- (101) surface of α-cristobalite SiO$_{2}$ with 4.9 Q³ silanols/nm², band of the Si-H stretch of SiH2 bonded to N and O (2 modes per cell) at the reacting site after the step O-SiMe3* + SiH2(NEt2)2 → O-SiH2(NEt2)* + SiMe3(NEt2) (earlier: SiMe3(NMe2) binds at O-H and loses NMe2 as HNMe2), 1.6 nm² per periodic cell: GGA-PBEsol (remark: not checked against measurements; the product may have lower forms; rough, from few k-points) infrared intensity (per cell, summed over both in-plane directions) 180 km/mol